{"formula": "SiHI₃–TiSi₂(131) adsorption system (Strukturbericht C54 substrate, Si/Ti termination, Miller indices in the a < b < c setting)", "xc": "rev-vdW-DF2", "remark": "some starts fell apart, so it may be short-lived", "ΔΦ (after minus before adsorption) at one adsorbate per 1.11 nm² [eV]": 0.40}
{"formula": "atomic H adsorbed on Al-terminated γ-TiAl(110) precovered with 4.4 Al(CH3) per nm²", "case": "1.37 nm² cell", "xc": "rev-vdW-DF2", "adsorption-induced work function change [eV]": -0.01, "ω_max of the adsorbate (harmonic) [cm⁻¹]": 1344}